With PBEsol, we obtain for NiO₃Sb [R3c] (remark: not the ground state) a near-Fermi-level density of states (DOS, window half-width ≈ 0.2 eV) of 0.431 states/eV per atom, a spin polarisation in the vicinity of the Fermi level of -40.61 % and a largest local magnetic moment (spin contribution) of 1.370 μB.

Calculations on Ru2Cu [Fm-3m] with PBE yield a near-Fermi-level density of states (DOS, window half-width ≈ 0.2 eV) of 1.430 states/eV per atom and a mean carrier speed at the Fermi energy of 3.575 10⁵ m/s.